Simulation summary

Q: What does HLE16 give for Ba2AgP [R-3m]?
A: The harmonic average of the effective mass of holes over crystal directions is 0.927 mₑ.